Simulation summary

non-crystalline As₂Se₃, reaction As-Se + HF → As-F + H-Se of one molecule with one As-Se bond, breaking one 2.49 Å bond, chosen for its low saddle-point energy, between an attacked As with 3 Se ligands and a leaving Se linking 2 As at an angle of 90° by transition-state theory on r²SCAN+rVV10 (remark: not checked against measurements; a learned potential made the glass; no tunnelling or back reaction) -> log10 prefactor (s⁻¹, incl. ZPE term, 25 °C) 14.3, log10 of the rate constant in s⁻¹ from the pre-reaction complex at 400 °C 7.2, log10 of the number of reactions per bond per second at 400 °C when equilibrated with the gas at 1 bar 2.6, log10 prefactor (s⁻¹, incl. ZPE term, 400 °C) 13.4, log10 of the rate constant in s⁻¹ from the pre-reaction complex at 900 °C 9.5, log10 of the number of reactions per bond per second at 900 °C when equilibrated with the gas at 1 bar 4.1
non-crystalline GeSe, reaction Ge-Se + HF → Ge-F + H-Se of one molecule with one Ge-Se bond, single bond of length 2.37 Å chosen for a low saddle-point energy, nearest neighbours 2 Se and 2 Ge for the attacked Ge and 2 Ge for the leaving Se, angle at the latter 113° by transition-state theory on r²SCAN+rVV10 (remark: not checked against measurements; a learned potential made the glass; other bonds change too; the highest of 2 saddles; the attacked bond doesn't fully break; no tunnelling or back reaction) -> log10 prefactor (s⁻¹, incl. ZPE term, 900 °C) 13.2
amorphous Si₄₀O₄₀N₁₈C₁₀H₁₄ cell representing SiOCN with 11 at.% H, reaction Si-N + CH3OH → Si-OCH3 + H-N of one molecule with one Si-N bond, cleavage of one typical 1.74 Å bond between the attacked Si (bonded to 2 O, 2 N) and N (bonded to 3 Si, at 107° and 124° to the cleaved bond) by transition-state theory on r²SCAN+rVV10 (remark: not checked against measurements; the glass is a bond-switching model; no tunnelling or back reaction) -> log10 prefactor (s⁻¹, incl. ZPE term, 900 °C) 10.8
amorphous SiO2 of low density, reaction Si-O + HCl → Si-Cl + H-O of one molecule with one Si-O bond, at one 1.64 Å bond picked for a low product, with the attacked Si bonded to 4 O, and the leaving O to 2 Si at an angle of 134° to the bond by transition-state theory on r²SCAN+rVV10 (remark: not checked against measurements; the glass is a bond-switching model; rough, as the saddle's unstable mode wasn't resolved; no tunnelling or back reaction) -> log10 prefactor (s⁻¹, incl. ZPE term, 900 °C) 10.5